DFT results

FeGa2Se4 (space group P-42m, #111), at 300 K
functional: r²SCAN
frequency below which heat is carried in 100 nm grains (50%): 55 cm-1
frequency below which heat is carried in 100 nm grains (90%): 108 cm-1